DFT results

Compound; Space group; Case; Theory; Remark; Result
K2NaBi; F-43m, No. 216; -; MACE-MPA-0 (machine-learned potential); -; "longitudinal sound velocity vl (polycrystalline) 2.692 km s⁻¹; aggregate shear-wave velocity VS 1.437 km s⁻¹; ΘD (elastic) 145.0 K"
Ra3SrO4; Cmmm; -; DD-RSH-CAM; -; calculated minimum direct band gap 4.380 eV
AgHgBiF6; P3, No. 143; -; SevenNet-l3i5 (machine-learned potential); -; cell volume per atom 14.3 A^3/atom
Sr2CoZnO2Se2; P3m1, No. 156; -1.5% uniaxial deformation along [11-20]; DFT-PBEsol; "not the ground state; doubtful: the k-mesh, or the interpolation on it, may be too coarse; without LO-TO splitting"; highest-frequency Γ mode without LO–TO splitting 619 cm⁻¹